Calculations on scandium palladium germanide (Sc2PdGe) [Fm-3m] with r2SCAN, from the Fermi surface yield a mean plasma frequency of 4.19 eV.
Calculations on the (112) surface of TlCl2 [I41/a] with r2SCAN meta-GGA yield a surface energy of 0.11 J/m2.